formula  system  functional  remark  gas-phase electronic term ΔE‡_gas of the Gibbs energy of activation at 25 °C [kJ mol⁻¹]  continuum solvation contribution to the Gibbs energy of activation at 25 °C [kJ mol⁻¹]  zero-point component ΔE_ZPE of the Gibbs activation energy at 25 °C [kJ mol⁻¹]  thermal enthalpy term ΔH‡_therm of the Gibbs energy of activation at 25 °C [kJ mol⁻¹]  −TΔS‡ at 25 °C [kJ mol⁻¹]
acid hydrolysis reaction of SiF3-OGa(OH)2(H2O) with H3O⁺ (aqueous Si–O cleavage, Ga silicate cluster model)  plus 3 explicit H2O, etchant conc. 1 M, proceeding associatively  ωB97M-V/SMD//B3LYP-D4  this method missed its lab check; the metal has fewer neighbors than in many solids, so may react far more easily than its film; the metal may hold too few waters; forms with a further bridge, which can be much lower, were left out  115.4  -72.8  -9.0  -1.8  2.7
aqueous cleavage of the Ge-O bond of Ge(GeH3)(OH)2-OGeH3 (a cluster model of germanium's native oxide) by water  neat H₂O, associative path, 3 added explicit H₂O  ωB97M-V/SMD//B3LYP-D4  this method missed its lab check  -2.9  38.6  0.6  -5.0  59.4